{"compound": "hydroxylated (-111) face of monoclinic-phase HfO2 bearing 2.3 terminal and 2.3 bridging OH groups per square nanometer", "system": "C atom (in C3H8AlO2; bonded to 3 H and C; one of 2 alike) of the adsorbed product of the step O-AlMe(OiPr)* + H2O → O-Al(OH)(OiPr)* + CH4 (earlier: AlMe2(OiPr) monomer binds at O-H and loses Me as CH4), coverage 0.76 per nm²", "method": "r2SCAN+rVV10", "remark": "the product may have lower forms", "bond length C-H [Å]": 1.09, "bond length C-C [Å]": 1.51, "height above the adsorbate-free surface's top heavy atom [Å]": 1.8}
{"compound": "F⁻-assisted hydrolysis of the Si–O bond in SiF3-OSi(OH)3 (SiO2 cluster model) in aqueous solution", "system": "3 further explicit waters, etchant at 1 mol/L, an alternative to the lowest path found, associative path", "method": "ωB97M-V/SMD//B3LYP-D4", "remark": "this method missed its lab check; the vibrations don't confirm a saddle", "Gibbs energy barrier at 25 °C (largest rise from the reactants or any minimum reached first) [kJ/mol]": 45.6}